Simulation summary

Calculations on SrZrO2(11-20) surface (R3m) (slab thickness = 5.5 Å) with HSE06 yield a calculated band gap of 0.30 eV.

With optB88-vdW, we obtain for WSiC2 (R3m) a density of states N(E) averaged over approximately E_F ± 0.4 eV of 0.405 states/eV per atom.

Calculations on a neutral Mg self-interstitial in Mg2Zn3O5 (R3m) (30-atom supercell, elemental reference states) with SevenNet-0 (machine-learned potential) yield an E_form of 1.04 eV.

Calculations on B2 IrAl(110) surface (Pm-3m) (slab thickness = 6.3 Å) with PBE yield a density of states N(E) averaged over approximately E_F ± 0.2 eV of 0.509 states/eV per atom.

With PBE+D3(BJ), we obtain for the (010) surface of SnGeO4 (Cmmm) (9.8 Å film) an EA of 6.29 eV.

Calculations on a (010) film of W2GeSi3 (about 12 Å thick ({110} on the underlying tetragonal axes)) with PBE yield a density of states N(E) averaged over approximately E_F ± 0.2 eV of 0.564 states/eV per atom.

Calculations on Zn incorporated on the Al sublattice (5-fold site) in BaAl4 (I4/mmm) (1/20 substitution) with PBEsol yield a density of states N(E) averaged over approximately E_F ± 0.4 eV of 0.277 states/eV per atom.

With PBEsol, we obtain for Cd5S2Se2Te (Imm2) an enthalpy of formation of -0.53 eV atom⁻¹.